First-principles data

1. cation-codoped polar orthorhombic HfO$_{2}$ containing In (12.5% of cation sites) and Nb (12.5% of cation sites), fully relaxed, single Hf$_{24}$In$_{4}$Nb$_{4}$O$_{64}$ SQS: r2SCAN (remark: not checked against measurements) ε$_{∞}$ (mean) 4.90
2. tetragonal (P42/nmc) Hf0.5Zr0.5O2 with Al on 12.5% of the cation sites and compensating vacancies on 3.12% of the O sites, clamped to the polar phase's (111) plane at +2% biaxial strain, in its own lowest orientation, one quasi-random Hf14Zr14Al4O62 cell: PBEsol (remark: not checked against measurements; the tetragonal cell is distorted, and is tetragonal only on average) ε$_{∞}$ (mean) 5.05
3. magnesium-doped tetragonal HfO$_{2}$ (space group P42/nmc) with Mg on 9.38% of its cation sites and compensating vacancies on 4.69% of its O sites, fully relaxed, single Hf$_{29}$Mg$_{3}$O$_{61}$ SQS: HSE06 (remark: not checked against measurements; the tetragonal cell is distorted, and is tetragonal only on average; nearer to cubic than to tetragonal) ε$_{∞}$ (mean) 4.26
4. monoclinic (P21/c) HfO$_{2}$ with Y on 3.12% and Sc on 3.12% of cation sites and compensating vacancies on 1.56% of O sites, fully relaxed, single Hf$_{30}$YScO$_{63}$ SQS: PBEsol (remark: not checked against measurements) ε$_{∞}$ (mean) 4.89
5. Hf$_{0.5}$Zr$_{0.5}$O$_{2}$ (polar orthorhombic, Pca2_1) co-doped with Y on 6.25% and Gd on 6.25% of cation sites, with charge-compensating vacancies on 3.12% of the O sublattice, fully relaxed, single Hf$_{14}$Zr$_{14}$Y$_{2}$Gd$_{2}$O$_{62}$ SQS: r2SCAN+rVV10 (remark: not checked against measurements) ε$_{∞}$ (mean) 4.74
6. monoclinic P21/c Hf$_{0.75}$Zr$_{0.25}$O$_{2}$ with 6.25% cation-site Sr doping and 3.12% of O sites vacant for charge compensation, fully relaxed, single Hf$_{23}$Zr$_{7}$Sr$_{2}$O$_{62}$ SQS: HSE06 (remark: not checked against measurements) ε$_{∞}$ (mean) 4.22
7. scandium-doped tetragonal HfO$_{2}$ (space group P42/nmc) with Sc on 6.25% of its cation sites and compensating vacancies on 1.56% of its O sites, epitaxially strained to the (111) plane of the polar phase at 0% biaxial strain, in its own lowest-energy orientation, single Hf$_{30}$Sc$_{2}$O$_{63}$ SQS: LDA (remark: not checked against measurements; the tetragonal cell is distorted, and is tetragonal only on average) ε$_{∞}$ (mean) 5.12
8. ZrO$_{2}$ in the tetragonal P42/nmc phase with 6.25% lanthanum and 6.25% tantalum substitution on the cation sublattice, fully relaxed, single Zr$_{28}$La$_{2}$Ta$_{2}$O$_{64}$ SQS: LDA (remark: not checked against measurements) ε$_{∞}$ (mean) 5.58
9. gadolinium-doped tetragonal ZrO$_{2}$ (space group P42/nmc) with Gd on 12.5% of its cation sites and compensating vacancies on 3.12% of its O sites, epitaxially strained to the (111) plane of the polar phase at -2% biaxial strain, in its own lowest-energy orientation, single Zr$_{28}$Gd$_{4}$O$_{62}$ SQS: LDA (remark: not checked against measurements) ε$_{∞}$ (mean) 5.43
10. polar orthorhombic (Pca21) Hf0.5Zr0.5O2 with Yb on 18.8% of the cation sites and compensating vacancies on 4.69% of the O sites, stress-free, one quasi-random Hf13Zr13Yb6O61 cell: PBEsol (remark: not checked against measurements; the polar phase is strongly distorted) ε$_{∞}$ (mean) 5.07
11. gadolinium-doped tetragonal ZrO$_{2}$ (space group P42/nmc) with Gd on 6.25% of its cation sites and compensating vacancies on 1.56% of its O sites, epitaxially strained to the (001) plane of the polar phase at +2% biaxial strain, in its own lowest-energy orientation, single Zr$_{30}$Gd$_{2}$O$_{63}$ SQS: r2SCAN (remark: not checked against measurements; the tetragonal cell is distorted, and is tetragonal only on average) ε$_{∞}$ (mean) 4.82
12. monoclinic (P21/c) Hf0.5Zr0.5O2 with Sm on 18.8% of the cation sites and compensating vacancies on 4.69% of the O sites, stress-free, one quasi-random Hf13Zr13Sm6O61 cell: LDA (remark: not checked against measurements) ε$_{∞}$ (mean) 4.96